Calculated properties

| formula | case | method | remark | ΔrE for separately adsorbed species [eV] |
|---|---|---|---|---|
| the reaction TiCp(NH)Cl2* → TiCpNCl2* + H* on N/Ti-terminated TiN(100) | - | RPBE//rev-vdW-DF2 | this method puts whole depositions too far uphill | 0.49 |
| reaction Ru(chd)(CO)3* + O* → Ru(chd)(CO)2* + CO2* on Ru(10-11) | chd: 1,3-cyclohexadiene | optB88-vdW//rev-vdW-DF2 | this method puts whole depositions too far uphill | 0.69 |